First-principles data

r²SCAN+rVV10 predicts that an isolated slab with 2 metal-atom layers built from bulk ferroelectric Pca21 Hf₀.₅Zr₀.₅O₂ in the (111) orientation (polar axis c, Hf and Zr in alternate planes, in-plane lattice relaxed, with areas as cut, bare, faces named by its polarization as cut) (remark: not checked against measurements; the film left that phase as it relaxed, and what it became depends on the search) has a lower principal in-plane strain from the bulk's lattice (positive if tensile) of -8.26 %, a higher principal in-plane strain from the bulk's lattice (positive if tensile) of -5.74 % and an energy gained by relaxing the in-plane lattice of 278.1 meV per cation. r²SCAN+rVV10 predicts that a slab model of the tetragonal ZrO₂ (101) surface (P42/nmc, free-standing, 5 cation layers) (indexed on a 3.6 × 3.6 × 5.2 Å cell, in-plane lattice relaxed, with areas as cut, bare) (remark: not checked against measurements) has a lower principal in-plane strain from the bulk's lattice (positive if tensile) of -3.47 %, a higher principal in-plane strain from the bulk's lattice (positive if tensile) of -2.32 % and an energy gained by relaxing the in-plane lattice of 40.7 meV per cation. r²SCAN+rVV10 predicts that a (101̄0)-cut slab of B4 (wurtzite, P63mc) AlN with 6 cationic layers and vacuum on both sides (in-plane lattice relaxed, with areas as cut, bare) (remark: not checked against measurements) has a lower principal in-plane strain from the bulk's lattice (positive if tensile) of 0.19 %, a higher principal in-plane strain from the bulk's lattice (positive if tensile) of 0.89 % and an energy gained by relaxing the in-plane lattice of 2.2 meV per cation.